ZrO2 (Pca2₁) doped with Sn at 6.25% of the cation sublattice, stress-free, single Zr30Sn2O64 special quasirandom structure, collective polarization reversal through the Pbcm intermediate with oxygen crossing the cation planes by r2SCAN+rVV10 -> volume per cation site (at the transition state) 33.01 Å³, computed band gap (at the transition state) 4.4 eV